First-principles data

Crystal; Symmetry; Case; Functional; Remark; Result
hydroxylated monoclinic HfO2(-111), with 2.3 terminal OH and 2.3 bridging OH per nm²; -; "band of the bend of OH bonded to Al and Hf (the higher in wavenumber of 2 such; one mode per cell) at the reacting site after the step O-H* + AlEt3 → O-AlEt2* + C2H6, 1.3 nm² cell"; rev-vdW-DF2; "not checked against measurements; the product may have lower forms"; surface-normal component of the infrared intensity per cell 69 km/mol
Ni2Al3; P-3m1; dissolved Sc, rich limits set by the pure elements or spontaneous vacancies, ignoring other compounds; optB86b-vdW on r2SCAN geometries; "the same calculation in r2SCAN missed its lab check; this route is in doubt"; "equilibrium activation energy Q for diffusion via Al vacancies in the Ni-rich limit, measured from its lowest-energy site 2.45 eV; equilibrium Ea for Al-vacancy-assisted diffusion from the ground-state site, Al-rich 3.48 eV"
breakup of adsorbed SiOC(CF3)(CHC(CF3)(O)) into surface-bound hfac and one Si adatom on the iridium (100) surface; -; hfac: hexafluoroacetylacetonate; harmonic transition-state theory on optB88-vdW//rev-vdW-DF2; the same calculation in rev-vdW-DF2 missed its lab check on barriers; "log10(kf/s⁻¹) at 200 °C 8.9; log10(kf/s⁻¹) at 300 °C 9.7; log10(kf/s⁻¹) at 400 °C 10.2; log10 of the site-normalized backward rate constant in s⁻¹ at unit coverages, 300 °C 5.1"
wurtzite AlN; -; complex of a missing nitrogen atom and an interstitial hydrogen atom, charge -2, Cs symmetry, local vibrational mode: the 2nd highest of 3; PBEsol at r2SCAN's lattice; -; harmonic vibrational wavenumber 1401 cm⁻¹
clean 4H-SiC (11-20); -; O atom (bonded to H and C) of intact adsorbed acetylacetone (enol), coverage 0.93 per nm²; r2SCAN on r2SCAN+rVV10 geometries; at best metastable, as a reacted form is lower; "Bader charge on O in the ground state -1.19 e; net Bader charge of the core-ionized oxygen atom, core-hole charge included -0.75 e; Bader electron gain ΔN of the adsorbate in response to core ionization (overestimates the transferred charge) 0.40"
a-GaZnO (Ga:Zn = 1:1); -; "Ga atom (bonded to 4 O; 3.38 Å from the defect) at interstitial H (charge -1; as H on metal; nearest metals Ga at 1.6 Å, Zn at 2.1 Å, Ga at 2.9 Å, Zn at 3.0 Å and Zn at 3.3 Å)"; LAK on r2SCAN geometries; "such values missed their lab check; a learned potential made the glass; usually not the lowest form at this charge"; C_Q(⁷¹Ga) 21.5 MHz
hydrogen-passivated (2×1) reconstruction of the germanium (001) surface, outside the reaction site; -; reaction Al(CH3)3(g) → Al(CH3)2* + CH3* (dissociative adsorption) at the two atoms of one dimer (bare Ge and bare Ge), 2.56 nm² cell; rev-vdW-DF2//r2SCAN+rVV10; not checked against measurements; "adsorption energy prior to reaction, negative for binding -0.68 eV; ΔE_rxn from the separated reactants to the product -1.55 eV"
adsorbate-free Ta(110); -; "band of the bend of CH bonded to two C and two Ta (mixed with the C-C stretch of CH bonded to two C and two Ta; the 6th highest in wavenumber of 9 such; 3 modes per cell) at the reacting site after the step RuCp2 → Ru(C5H5)* + C5H5*, 1.2 nm² cell"; r2SCAN+rVV10; the product may have lower forms; fraction of the band's vibrational character from the assigned motion 49 %
zinc blende Zn0.67Mg0.33O with Se on 2.08% of the anion sites; -; stress-free, one quasi-random Zn32Mg16O47Se cell; HSE06 on r2SCAN+rVV10 geometries; not checked against measurements; energy difference from the wurtzite phase, E − E_wurtzite 31.5 meV per formula unit
SiH3N(CH3)2* dissociation to SiH2N(CH3)2* + H* on the (100) face of Ni-terminated δ-Ni2Si, axes chosen so that b < a < c, carrying 5.7 Cl per nm²; -; 1.05 nm² cell; harmonic transition-state theory on r2SCAN+rVV10//rev-vdW-DF2; "the same calculation in rev-vdW-DF2 missed its lab check on clean surfaces' barriers; the layer rearranges into a higher form than its reference, and a lower one may exist; it may split as it lands; may be too fast, as any rise to the separated fragments isn't counted"; "log10(kf/s⁻¹) at 200 °C 12.7; log10(kf/s⁻¹) at 300 °C 12.7; log10(kf/s⁻¹) at 400 °C 12.7"
amorphous Ga2O3 (a-Ga2O3); -; "O atom (neighbours Ga at 1.91 Å (which has 4 O), Ga at 1.93 Å (5 O), Ga at 2.24 Å (5 O), Ga at 2.27 Å (5 O); 1.55 Å from the defect) at an O vacancy (charge +2; the missing O was bonded to 3 Ga; nearest metals Ga at 1.7 Å, Ga at 2.0 Å, Ga at 2.8 Å, Ga at 3.3 Å and Ga at 3.3 Å)"; HSE06 on r2SCAN geometries; "such values missed their lab check; a learned potential made the glass; includes a lasting rearrangement of the glass"; "¹⁷O quadrupole coupling constant (C_Q) 3.78 MHz; electric-field-gradient (EFG) asymmetry η 0.53"
bare Mo(110) substrate; -; ordered monolayer of the alcohol C8H18O (R-OH → RO* + ½ H2, R = octyl), 4.77 molecules per nm², 1 per cell; r2SCAN+rVV10 on rev-vdW-DF2 geometries; "this kind of calculation missed its lab check; such changes were mostly too negative"; coating-induced work function change -2.19 eV
silicon-doped rutile GeO2 (P42/mnm), 4.17% Ge-site substitution, 1.5×10²¹ cm⁻³; -; periodic array of neutral dopants, at the undoped r2SCAN lattice, no spin-orbit coupling; HSE06 on r2SCAN geometries; not checked against measurements; "number of free charge carriers in the host bands per impurity atom 0.00; calculated forbidden energy gap of the dopant-free host 3.720 eV; calculated lowest unoccupied minus highest occupied band energy in the doped supercell over the k-point set 3.717 eV"
amorphous In-Ga-Zn-O (In:Ga:Zn = 2:1:3); -; "Zn atom (bonded to 4 O; 2.83 Å from the defect) at an O vacancy (charge +2; the missing O was bonded to 3 In and 1 Zn; nearest metals In at 2.2 Å, Zn at 2.4 Å, In at 2.4 Å, In at 2.5 Å and Zn at 2.8 Å)"; r2SCAN; "such values missed their lab check; a learned potential made the glass"; "C_Q (e²qQ/h) of ⁶⁷Zn 21.7 MHz; electric-field-gradient (EFG) asymmetry η 0.47"
a 3-atom Co cluster on α-cristobalite SiO2(101) with 2.4 OSiMe3 and 2.4 OH per nm²; -; unreacted with the surface; PBEsol; "the same calculation in r2SCAN+rVV10 missed its lab check; may include a change of the surface itself; an atom lies within the surface; rests on an intact structure that is metastable against reacting with the surface; the flat form isn't level"; E(heaped or upright) − E(flat-lying) -0.04 eV
wurtzite GaN; P63mc, #186; complex of a lithium-for-gallium substitution and a sulfur-for-nitrogen substitution, net spin 1 μB at charge 0 and 0 μB at charge -1; r2SCAN; this method missed its lab check; "trap level Et − Ev (0/-) 0.35 eV; trap depth Ec − Et (0/-) 2.01 eV"